Q: What does DFT-r2SCAN give for a neutral Ti vacancy in Ag2CuTiS4 (No. 121) (pure-element reservoirs, 40-atom supercell)?
A: The energy of formation is 7.02 eV.

Task: estimate the PET-OMAD-S (machine-learned potential) result for a neutral Sr-on-Mg antisite in Sr3MgAl8 (R3m) (48-atom cell, from the pure elements).
Answer: energy of formation -0.90 eV

Task: estimate the DFT-PBEsol result for a neutral Pb-on-Se antisite (next to 2 Cd, 1 Pb and 3 Sn) in PbCdSn2Se4 (No. 2) (pure-element reservoirs, 32-atom supercell).
Answer: energy of formation 1.98 eV

Task: estimate the MS-PBEl result for a neutral Zr vacancy in ScHf3Zr2 (P-62m) (48-atom cell, from the pure elements) (remark: doubtful: it includes the strain energy of another functional's geometry).
Answer: energy of formation 2.62 eV

Task: estimate the DFT-r2SCAN result for a neutral Se vacancy (site 1 of 5) in Zn6Se5Te (No. 8) (pure-element reservoirs, 36-atom supercell).
Answer: energy of formation 3.79 eV

Task: estimate the MACE-MPA-0 (machine-learned potential) result for a neutral Ge-on-P antisite in BeGePAs (No. 24) (pure-element reservoirs, 64-atom supercell).
Answer: energy of formation 0.97 eV

Q: What does DFT-PBEsol give for a neutral As-on-Rh antisite (4-fold site) in MnRh6SiAs3 (No. 187) (pure-element reservoirs, 33-atom supercell)?
A: The energy of formation is 2.99 eV.

Q: What does DFT-r2SCAN give for a neutral Zn-on-Rh antisite in RhZn7 (No. 225) (32-site supercell, μ_Zn at the Zn-rich limit)?
A: The energy of formation is 0.22 eV.

Task: estimate the r²SCAN+rVV10 result for a neutral Sn-on-Ta antisite in TaSnSSe3 (No. 156) (pure-element reservoirs, 24-atom supercell) (remark: doubtful: it includes the strain energy of another functional's geometry).
Answer: energy of formation 1.41 eV

Q: What does DFT-r2SCAN give for the neutral Ni self-interstitial in MnNi5P (No. 123) (pure-element reservoirs, 28-atom supercell) (remark: doubtful)?
A: The energy of formation is 1.03 eV.

Q: What does DFT-PBEsol give for a neutral Y-on-Sn antisite in La3Y2Sn3 (P63/mcm) (32-atom cell, from the pure elements)?
A: The energy of formation is 2.56 eV.

Task: estimate the DFT-PBEsol result for a neutral P vacancy (site 1 of 6) in In3Al5P6Sb2 (No. 8) (pure-element reservoirs, 48-atom supercell).
Answer: energy of formation 3.81 eV

Task: estimate the DFT-r2SCAN result for a neutral Zn vacancy in Cd3ZnSeTe3 (No. 6) (pure-element reservoirs, 32-atom supercell) (remark: doubtful: it includes the strain energy of another functional's geometry).
Answer: energy of formation 2.87 eV

Q: What does DFT-PBEsol give for the neutral O interstitial in BaZn2Si2 (No. 139) (pure-element reservoirs, 25-atom supercell)?
A: The energy of formation is -2.41 eV.

Q: What does DFT-r2SCAN give for a neutral Cu vacancy in HfCu2Al (P63/mmc) (32-atom cell, from the pure elements)?
A: The energy of formation is 1.40 eV.

Q: What does DFT-HSE06 give for a neutral Se vacancy (site 1 of 3) in Sc5GeSe5 (P-1) (33-atom cell, from the pure elements) (remark: doubtful: it includes the strain energy of another functional's geometry)?
A: The energy of formation is 4.49 eV.

Q: What does PET-OMat-S (machine-learned potential) give for a neutral Ti-on-Zr antisite (site 2 of 2) in ordered Zr0.6Ti0.4N (No. 139) (pure-element reservoirs, 50-atom supercell)?
A: The energy of formation is 0.13 eV.

Q: What does DFT-r2SCAN give for a neutral Co vacancy (next to 2 Co and 10 Ir) in Ir5Co3 (Cmmm) (32-atom cell, Ir-rich)?
A: The energy of formation is 2.02 eV.

Q: What does DFT-PBEsol give for the neutral H interstitial in VIr6Rh (No. 123) (pure-element reservoirs, 32-atom supercell)?
A: The energy of formation is 0.44 eV.

Task: estimate the DFT-PBEsol result for a neutral Zn vacancy in TiCoNiZn (No. 216) (pure-element reservoirs, 32-atom supercell).
Answer: energy of formation 2.49 eV

Q: What does r²SCAN+D3(BJ) give for a neutral S vacancy (site 1 of 2) in TiP2S6 (No. 146) (pure-element reservoirs, 36-atom supercell)?
A: The energy of formation is 1.60 eV.

Q: What does DFT (LDA) give for a neutral Sn vacancy in Na2MnSnSe4 (I-4) (32-atom cell, from the pure elements) (remark: doubtful: it includes the strain energy of another functional's geometry)?
A: The energy of formation is 2.91 eV.

Task: estimate the DFT-PBEsol result for a neutral Ti-on-Rh antisite in YTi2Rh2 (I4/mmm) (25-atom cell, from the pure elements).
Answer: energy of formation 2.52 eV

Task: estimate the DFT-PBEsol result for a neutral Pd-on-Ti antisite in Ti4PdS8 (No. 119) (pure-element reservoirs, 26-atom supercell).
Answer: energy of formation 3.33 eV

Q: What does DFT-r2SCAN give for a neutral Ag vacancy in Hf2Pd3Ag (No. 99) (pure-element reservoirs, 24-atom supercell)?
A: The energy of formation is 1.60 eV.

Q: What does GAM give for a neutral B vacancy in SrIr2B2 (No. 70) (pure-element reservoirs, 30-atom supercell) (remark: doubtful: it includes the strain energy of another functional's geometry)?
A: The energy of formation is 1.77 eV.

Task: estimate the TM result for a neutral Bi vacancy (site 1 of 3) in Ba2YAg3Bi4 (No. 115) (pure-element reservoirs, 30-atom supercell) (remark: doubtful: it includes the strain energy of another functional's geometry).
Answer: energy of formation 1.38 eV

Q: What does PET-OMAD-S (machine-learned potential) give for a neutral C vacancy (site 1 of 3) in TiTa3Nb2C3 (No. 156) (pure-element reservoirs, 36-atom supercell)?
A: The energy of formation is 2.62 eV.

Q: What does DFT-HSE06 give for the neutral N interstitial in HfRh2Ga (No. 123) (pure-element reservoirs, 32-atom supercell) (remark: doubtful: it includes the strain energy of another functional's geometry)?
A: The energy of formation is 0.60 eV.

Q: What does DFT-PBEsol give for a neutral Ni-on-Cu antisite in Ni4CuAl3 (P4/mmm) (32-atom cell, from the pure elements)?
A: The energy of formation is 0.12 eV.

Q: What does AM05 give for a neutral Cu-on-Se antisite in KCuSe (No. 194) (pure-element reservoirs, 24-atom supercell) (remark: doubtful: it includes the strain energy of another functional's geometry)?
A: The energy of formation is 4.24 eV.

Task: estimate the DFT-PBEsol result for a neutral Al vacancy (site 2 of 3) in CaCu6Al6 (No. 12) (pure-element reservoirs, 26-atom supercell).
Answer: energy of formation 1.98 eV